DFT results

We ran HSE06 on Mg2TiGeO6 (space group R3) and found that its theoretical widest gap near the Fermi level is 4.829 eV and its theoretical gap between filled and empty levels is 4.829 eV. When a V_S^0 center (site 1 of 2) in a sheet of Ga4TeSeS2 (supercell size: 32 atoms) is calculated with HSE06, the theoretical widest gap near the Fermi level is 1.520 eV and the theoretical gap between filled and empty levels is 1.520 eV.